Simulation summary

| formula | case | method | remark | X-ray absorption onset E_onset at the O K edge (0.25 Mb criterion) [eV] | O K-edge XAS centroid (528–548 eV) [eV] | O K-edge XAS peak position (1st of 2 peaks) [eV] | hν at the 2nd of 2 O K-edge absorption maxima [eV] |
|---|---|---|---|---|---|---|---|
| a-InGaZnO4 | O atom (of a hydroxyl; neighbours Ga at 1.88 Å (which has 4 O), Zn at 2.09 Å (5 O), Zn at 2.25 Å (5 O); H at 0.974 Å; 0.97 Å from the defect) at interstitial H (charge +1; as a hydroxyl; nearest metals Ga at 2.4 Å, Zn at 2.5 Å, Zn at 2.7 Å, Zn at 2.8 Å and Ga at 3.0 Å), 1 eV broadening, energies calibrated against the measured ZnO peak | LAK with a full core hole on r²SCAN geometries | such values missed their lab check; a learned potential made the glass | 534.19 | 539.46 | 536.8 | 540.4 |